Simulation summary

We ran r2SCAN+rVV10 on Nb on W's site beside N on S's site in free-standing monolayer 2H-WS2 (remark: not checked against measurements) and found that its binding energy (positive if they attract) (between neutral defects) is 0.35 eV.

We ran HSE06 on vacancy–substitutional complex V_Se–Sn_W in a freestanding 2H-WSe2 sheet (remark: not checked against measurements) and found that its binding energy (positive if they attract) (between neutral defects) is 1.24 eV.